Computed values

AlN, Zr atom occupying an Al lattice site complexed with a Zr atom occupying an Al lattice site (Zr_Al–Zr_Al), charge +1, spin 1/2, about Cs symmetry, nucleus: Al with 4 N at 1.88 to 1.89 Å, 3.19 Å from the atom with the most spin, mean of 2 alike by DD-PBE0 on HSE06 geometries → quadrupole coupling eQVzz/h of ²⁷Al 2.52 MHz, net spin on the atom (in its Voronoi cell) 0.003 electrons